Compound	Space group	System	Functional	Remark	Result	observed
beta-Si3N4	P63/m, hexagonal	Gd substituting for Si	r2SCAN with HSE06 band edges	4f levels left out	(0/-1) defect level above the top of the valence band 1.27 eV; (0/-1) defect level below the bottom of the conduction band 4.50 eV	-
Mn2GaC MAX phase	-	-	r2SCAN with spin–orbit coupling	-	MCA constant -0.51 MJ/m³; E_MAE -0.072 meV per magnetic atom	-
Hg3AsSe4I	P63mc, hexagonal	-	r2SCAN+rVV10	-	electric field gradient V_zz at Hg 34.2 ×10²¹ V/m²; EFG asymmetry parameter η at the Hg site 0.44; absolute value of eQV_zz/h at the mercury nucleus 320 MHz; Hg NQR frequency ν_NQR (highest line) 165 MHz	-
Ta6Nb2Au	C2/m, monoclinic	-	r2SCAN	-	electric field gradient V_zz at Au 3.94 ×10²¹ V/m²; EFG asymmetry parameter η at the Au site 0.01	-
ScZrAu2Zn2	P-3m1, trigonal	197Au Mössbauer spectrum	r2SCAN	-	Au quadrupole splitting 4.01 mm/s; electric field gradient V_zz at Au 37.8 ×10²¹ V/m²; EFG asymmetry parameter η at the Au site 0.00	-
TiMn2AlC2	P63/mmc, hexagonal	-	r2SCAN with spin–orbit coupling	-	orbital moment of Mn for c-axis magnetisation 0.013 Bohr magnetons; Ti orbital moment for magnetization along the a axis -0.014 Bohr magnetons; Mn orbital moment for magnetization along the a axis 0.021 Bohr magnetons	-
In3GaSn3	P-1, triclinic	-	r2SCAN	-	energy above the convex hull 83 meV/atom	-
CuPd(110) on LaGaO3(010) (orthorhombic perovskite structure)	-	-	r2SCAN+rVV10 with HSE06 band edges	-	electron barrier height 2.54 eV	-
MnIrGe2	C2/m	193Ir Mössbauer spectrum	r2SCAN	-	Ir quadrupole splitting 1.69 mm/s; electric field gradient V_zz at Ir 9.48 ×10²¹ V/m²; EFG asymmetry parameter η at the Ir site 0.99	-
TlMnCrI6	P312, trigonal	-	r2SCAN with spin–orbit coupling	-	MCA constant -0.54 MJ/m³; E_MAE -0.58 meV per magnetic atom	-
vertical BiI3/PbI2 heterostructure of monolayers	-	-	r2SCAN+rVV10	-	dipole-induced potential step at the interface 0.012 eV	-
hexagonal CdS(10-10) covered by Pt2Ge3(100)	-	-	r2SCAN+rVV10	-	interfacial dipole shift -0.16 eV	-
Ca3ReO6	P21/c, monoclinic	-	r2SCAN shifted to the HSE06 gap	-	n(589 nm) 0.97	-
NaCl-type LiI	-	-	LAK	-	TO phonon frequency at Γ 71.7 cm-1	zone-centre TO phonon = 144 cm⁻¹ (NaCl structure)
Na3Hg2IrO6	C2/m, monoclinic	-	r2SCAN	-	absolute value of eQV_zz/h at the iridium nucleus 205 MHz; Ir NQR frequency ν_NQR (highest line) 103 MHz	-
Ba3V2Se3S4	P63	-	r2SCAN with spin–orbit coupling	-	MCA constant 0.027 MJ/m³; E_MAE 0.054 meV per magnetic atom	-